LAK on r2SCAN geometries gives a Zn atom (bonded to 3 O and 1 H; to 4 O without the defect; 1.70 Å from the defect) at an O vacancy holding two H (charge +2; as one H on metal and a hydroxyl; the missing O was bonded to 1 In, 1 Ga and 2 Zn; nearest metals Ga at 1.9 Å, Zn at 2.1 Å, Zn at 2.5 Å, In at 2.6 Å and Ga at 3.5 Å) in amorphous phase of InGaZnO4 (3 K/ps quench) (remark: such values missed their lab check; a learned potential made the glass; includes a lasting rearrangement of the glass) a ⁶⁷Zn NMR quadrupolar coupling parameter C_Q of 14.1 MHz. LAK on r2SCAN geometries predicts that a Zn atom (bonded to 4 O; to 5 O without the defect; 2.21 Å from the defect) at an O vacancy holding one H (charge +1; as H on metal; the missing O was bonded to 2 In and 1 Zn; nearest metals In at 2.1 Å, In at 2.1 Å, Zn at 2.2 Å, In at 3.2 Å and Zn at 3.2 Å) in amorphous mixed oxide of indium, gallium and zinc in the atomic proportions 5:1:3 (remark: such values missed their lab check; a learned potential made the glass) has a ⁶⁷Zn NMR quadrupolar coupling parameter C_Q of -26.8 MHz. r2SCAN gives a Zn atom (bonded to 4 O; to 5 O without the defect; 3.64 Å from the defect) at an O vacancy holding two H (charge 0; as two H on metals; the missing O was bonded to 2 In and 1 Ga; nearest metals Ga at 1.8 Å, In at 2.1 Å, Zn at 3.0 Å, In at 3.2 Å and Zn at 3.4 Å) in amorphous In-Ga-Zn oxide (In:Ga:Zn = 5:1:6) (remark: such values missed their lab check; a learned potential made the glass; includes a lasting rearrangement of the glass) a ⁶⁷Zn NMR quadrupolar coupling parameter C_Q of 18.5 MHz and an asymmetry parameter of the nuclear quadrupole interaction of 0.40. LAK on r2SCAN geometries predicts that a Zn atom (bonded to 4 O at 1.89 to 2.05 Å) in amorphous mixed oxide of indium, gallium and zinc in the atomic proportions 2:1:1 (defect-free, quenched sample 3) (remark: such values missed their lab check; a learned potential made the glass) has a ⁶⁷Zn NMR quadrupolar coupling parameter C_Q of -11.5 MHz. HSE06 on r2SCAN geometries gives a Zn atom (bonded to 5 O at 1.90 to 2.36 Å) in amorphous In-Ga-Zn oxide (In:Ga:Zn = 1:1:4) (defect-free, quenched sample 2) (remark: such values missed their lab check; a learned potential made the glass) a ⁶⁷Zn NMR quadrupolar coupling parameter C_Q of -28.1 MHz. HSE06 on r2SCAN geometries gives a Zn atom (bonded to 4 O; 3.58 Å from the defect) at an O vacancy holding one H (charge +1; as H on metal; the missing O was bonded to 1 In, 1 Ga and 2 Zn; nearest metals Zn at 1.6 Å, In at 2.0 Å, Ga at 2.5 Å, Zn at 3.1 Å and Zn at 3.3 Å) in amorphous mixed oxide of indium, gallium and zinc in the atomic proportions 1:1:2 (remark: such values missed their lab check; a learned potential made the glass; includes a lasting rearrangement of the glass) a ⁶⁷Zn NMR quadrupolar coupling parameter C_Q of 17.4 MHz. LAK on r2SCAN geometries gives a Zn atom (bonded to 4 O; 3.61 Å from the defect) at an O vacancy (charge 0; the missing O was bonded to 1 Ga and 3 Zn; nearest metals Zn at 1.5 Å, Zn at 1.6 Å, Zn at 1.9 Å, Ga at 2.6 Å and Zn at 3.1 Å) in amorphous mixed oxide of indium, gallium and zinc in the atomic proportions 1:3:6 (remark: such values missed their lab check; a learned potential made the glass; includes a lasting rearrangement of the glass) a ⁶⁷Zn NMR quadrupolar coupling parameter C_Q of 29.5 MHz. r2SCAN gives a Zn atom (bonded to 4 O; 3.06 Å from the defect) at interstitial H (charge -1; as a hydroxyl; nearest metals In at 2.4 Å, Zn at 2.6 Å, In at 2.8 Å, In at 2.8 Å and In at 3.1 Å) in amorphous mixed oxide of indium, gallium and zinc in the atomic proportions 4:1:1 (remark: such values missed their lab check; a learned potential made the glass; metals trap two of the electrons, and in HSE06 such forms are almost never as stable as charge +1; includes a lasting rearrangement of the glass) a ⁶⁷Zn NMR quadrupolar coupling parameter C_Q of 46.4 MHz and an asymmetry parameter of the nuclear quadrupole interaction of 0.23. HSE06 on r2SCAN geometries predicts that a Zn atom (bonded to 4 O; 3.32 Å from the defect) at interstitial H (charge -1; as a hydroxyl; nearest metals Zn at 2.5 Å, Ga at 2.9 Å, In at 2.9 Å, Ga at 2.9 Å and In at 3.0 Å) in amorphous In-Ga-Zn oxide (In:Ga:Zn = 3:1:2) (remark: such values missed their lab check; a learned potential made the glass; it may ionize in a larger cell; metals trap two of the electrons, and in HSE06 such forms are almost never as stable as charge +1) has a ⁶⁷Zn NMR quadrupolar coupling parameter C_Q of 32.7 MHz. HSE06 on r2SCAN geometries gives a Zn atom (bonded to 4 O at 1.95 to 2.02 Å) in amorphous mixed oxide of indium, gallium and zinc in the atomic proportions 2:2:1 (defect-free, quenched sample 7) (remark: such values missed their lab check; a learned potential made the glass) a ⁶⁷Zn NMR quadrupolar coupling parameter C_Q of -11.6 MHz. r2SCAN gives a Zn atom (bonded to 4 O at 1.93 to 2.02 Å) in amorphous Ga-Zn oxide (Ga:Zn = 1:1) (defect-free, quenched sample 1) (remark: such values missed their lab check; a learned potential made the glass) a ⁶⁷Zn NMR quadrupolar coupling parameter C_Q of 15.5 MHz and an asymmetry parameter of the nuclear quadrupole interaction of 0.40. LAK on r2SCAN geometries predicts that a Zn atom (bonded to 4 O at 1.95 to 2.06 Å) in amorphous mixed oxide of indium, gallium and zinc in the atomic proportions 4:2:3 (defect-free, quenched sample 5) (remark: such values missed their lab check; a learned potential made the glass) has a ⁶⁷Zn NMR quadrupolar coupling parameter C_Q of -11.7 MHz.